Computed values

| formula | space group | system | functional | calculated band gap [eV] |
|---|---|---|---|---|
| ScInO3 | P3m1 | (11-20) plane strained biaxially by -1.2% | GLLB-SC | 4.30 |
| BaSrTiSnO6 | I-4 | - | r2SCAN0 | 5.28 |
| HfGeSiN4 | Pm | - | HSE06@PBE | 3.25 |
| H2HfWO6 | R-3 | - | GW (G0W0@PBEsol) | 3.19 |